Computed values

Within r²SCAN+U, LuCu6Ta7O22 (space group C2) is found to have a ΔHf of -2.58 eV/atom.